Calculated properties

Calculations on the reaction O-H* + SiH3(NiPr2) → O-SiH2(NiPr2)* + H2 (first ligand exchange) on α-cristobalite SiO₂(101) slab with 4.9 single Si–OH groups per square nanometer of surface (1.63 nm² surface cell) with HSE06-D3(BJ)//r2SCAN+rVV10 with a ωB97M-V cluster correction (remark: not checked against measurements) yield an E(pre-reaction complex) − E(surface) − E(gas-phase reactant) of -0.88 eV, a reaction energy from separated reactants to separated products of -1.53 eV, an energy of the adsorbed products relative to the separated reactants, prior to desorption of -1.61 eV and an energy change on desorption of the product molecule (adsorbed → gas) of 0.08 eV. With RPBE//r2SCAN+rVV10, we obtain for the reaction BH3(g) → BH2* + H* (dissociative adsorption) at the two atoms of one dimer (bare Ge and bare Ge) on otherwise Cl-covered Ge(001)-2×1 (2.56 nm² cell) (remark: not checked against measurements) an adsorption energy before reaction, E(adsorbed) − E(separated) of -0.79 eV. Calculations on the reaction GeH4(g) + Cl* → GeH3* + HCl(g) (exchange with a surface group; the two bonds swap partners) at a surface Ge atom next to Si on Cl-terminated Si(001)-(2×1) (surface cell area 2.36 nm²) with r2SCAN+rVV10 (remark: not checked against measurements) yield an adsorption energy before reaction, E(adsorbed) − E(separated) of -0.14 eV, a reaction energy from separated reactants to separated products of 0.09 eV and a ΔE_rxn from the separated reactants to the adsorbed products, prior to desorption of 0.21 eV. With ωB97M-V//r2SCAN+rVV10 with a CCSD(T) cluster correction, we obtain for the reaction SiHCl3(g) + H* → SiHCl2* + HCl(g) (exchange with a surface group; the two bonds swap partners) at a surface Si atom on H-terminated Si(001)-(2×1) (surface cell area 2.36 nm²) (remark: not checked against measurements) an adsorption energy before reaction, E(adsorbed) − E(separated) of -0.37 eV, a reaction energy from separated reactants to separated products of 0.50 eV, a ΔE_rxn from the separated reactants to the adsorbed products, prior to desorption of 0.34 eV and an energy needed to release the adsorbed product into the gas phase of 0.16 eV. Calculations on the ligand transfer O* + Hacac → O-H* + acac*, which hands acac to a top Cu atom (originally bonded to 1 O) on bare Cu2O(111) (1.24 nm² cell) with RPBE//r2SCAN+rVV10 (remark: not checked against measurements) yield an E_ads of the reactant prior to reaction (more negative = stronger binding) of -0.42 eV and a ΔE from the separated reactants to the product of -0.32 eV. Calculations on the reaction NH3(g) + H* → NH2* + H2(g) (exchange with a surface group; the molecule's H atom bonds to the surface group's H atom, and the rest of the molecule stays on the surface) at a surface Al atom on otherwise clean AlN(101̄0) surface (surface cell area 1.23 nm²) with RPBE//r2SCAN+rVV10 (remark: not checked against measurements) yield an adsorption energy before reaction, E(adsorbed) − E(separated) of -1.49 eV, a reaction energy from separated reactants to separated products of -0.53 eV, a ΔE_rxn from the separated reactants to the adsorbed products, prior to desorption of -0.57 eV and an energy needed to release the adsorbed product into the gas phase of 0.04 eV. With RPBE//r2SCAN+rVV10, we obtain for the etch step (*N)2(*NH)Si(OH) + HCOOH(g) → (*N)2Si(OCHO)(OH)···*NH2 (HCOOH adding across the Si-N back bond (to *NH)) on β-phase Si₃N₄(0001) with mixed surface termination, 6.0 NH₂ plus 6.0 NH per nm² (surface unit cell of 1.50 nm²) (remark: not checked against measurements) an E_ads of the reactant prior to reaction (more negative = stronger binding) of -0.39 eV. With rev-vdW-DF2//r2SCAN+rVV10, we obtain for the reaction NH2* + H2O2 → OOH* + NH3 (surface group's replacement) on amorphous Si2N2O with 1.7 NH2, 3.4 OH and 3.4 NH per nm² (surface cell area 1.18 nm²) (remark: not checked against measurements; one patch of a glass that a learned potential made) an adsorption energy before reaction, E(adsorbed) − E(separated) of -0.71 eV and a reaction energy at the most stable site found, from separated reactants to separated products of -0.55 eV. With RPBE//r2SCAN+rVV10, we obtain for the etch step *Hf + *NH2 + HCl(g) → *Hf-Cl + NH3(g) (HCl turning NH2 into NH3) on aminated monoclinic HfO₂(001) with bridging NH₂ and OH densities of 3.8 and 3.8 nm⁻² (surface unit cell of 1.06 nm²) (remark: not checked against measurements; the surface is metastable, as it has a lower form) an E_ads of the reactant prior to reaction (more negative = stronger binding) of 0.03 eV, a reaction energy from the separated reactants to the separated products of -0.60 eV, a reaction energy from the separated reactants to the separated products, at the best site found of -0.58 eV and a ΔE_rxn (separated reactants → adsorbed products, before desorption) of -0.88 eV. With r2SCAN+rVV10, we obtain for the reaction SiH3(g) + H* → SiH4(g) (abstraction by a radical) at a surface Si atom on H-terminated 4H-SiC(112̄0) (surface cell area 1.07 nm²) (remark: not checked against measurements) an adsorption energy before reaction, E(adsorbed) − E(separated) of -0.19 eV, a reaction energy from separated reactants to separated products of -0.09 eV, a ΔE_rxn from the separated reactants to the adsorbed products, prior to desorption of -0.26 eV and an energy needed to release the adsorbed product into the gas phase of 0.18 eV. Calculations on the etch step *Mg + *OH + HCl(g) → *Mg-Cl + H2O(g) (HCl turning OH into H2O; once the site has reacted with 1 HCl) on bare MgO(100) (1.41 nm² cell) with r2SCAN+rVV10 (remark: not checked against measurements) yield an E_ads = E(surface + reactant) − E(surface) − E(reactant) of -0.77 eV and a reaction energy from separated reactants to separated products of 0.58 eV. Calculations on the etch step *Zr + *OH + HF(g) → *Zr-F + H2O(g) (HF turning OH into H2O) on hydroxylated monoclinic ZrO₂ (1̄11) slab, 4.5 bridging OH per nm² (surface unit cell of 1.33 nm²) with HSE06-D3(BJ)//r2SCAN+rVV10 (remark: not checked against measurements) yield an E_ads of the reactant prior to reaction (more negative = stronger binding) of -0.85 eV, a reaction energy from the separated reactants to the separated products of -0.53 eV, a ΔE_rxn (separated reactants → adsorbed products, before desorption) of -1.74 eV and an energy of the desorbed gaseous product relative to its adsorbed state of 1.21 eV. With HSE06-D3(BJ)//r2SCAN+rVV10, we obtain for the ligand transfer F* + AlCl(CH3)2 → CH3* + AlFCl(CH3), which hands CH3 to a top Ga atom (originally bonded to 3 F and 2 O) on surface-fluorinated β-Ga₂O₃(010), 11.6 F nm⁻² (surface unit cell of 1.37 nm²) (remark: not checked against measurements; the surface is metastable, as it has a lower form) an E_ads of the reactant prior to reaction (more negative = stronger binding) of -2.04 eV, a reaction energy from the separated reactants to the separated products of -1.19 eV, a ΔE_rxn (separated reactants → adsorbed products, before desorption) of -2.75 eV and an energy of the desorbed gaseous product relative to its adsorbed state of 1.57 eV. With HSE06-D3(BJ)//r2SCAN+rVV10, we obtain for the reaction OH* + aniline → NHPh* + H2O (surface group's replacement) on hydroxylated Y₂O₃ (bixbyite) (111), 3.1 bridging OH/nm^2 (surface cell area 1.94 nm²) (remark: not checked against measurements) an adsorption energy before reaction, E(adsorbed) − E(separated) of -1.68 eV and a reaction energy at the most stable site found, from separated reactants to separated products of -0.01 eV. With RPBE//r2SCAN+rVV10, we obtain for the reaction O-H* + Ti(OiPr)4 → O-Ti(OiPr)3* + iPrOH (first ligand exchange) on hydroxylated α-Al₂O₃ substrate, (0001) face, bridging OH site density 15.3 nm⁻² (surface cell area 1.37 nm²) (remark: not checked against measurements) an adsorption energy before reaction, E(adsorbed) − E(separated) of 0.87 eV, a reaction energy from separated reactants to separated products of 0.82 eV, a reaction energy at the most stable site found, from separated reactants to separated products of 0.51 eV, a ΔE_rxn from the separated reactants to the adsorbed products, prior to desorption of 0.91 eV and an energy needed to release the adsorbed product into the gas phase of -0.09 eV. Calculations on the ligand transfer F* + HCOOH → HCOO* + HF, which hands HCOO to the added Al atom (originally bonded to 5 F) on α-AlF3(01-12) with one added AlF3 unit (1.92 nm² cell) with r2SCAN+rVV10 (remark: not checked against measurements) yield an E_ads of the reactant prior to reaction (more negative = stronger binding) of -2.16 eV, a ΔE_rxn (separated reactants → adsorbed products, before desorption) of -1.07 eV and a reaction energy ΔE = E(separated products) − E(separated reactants), lowest-energy surface structure found of -0.23 eV.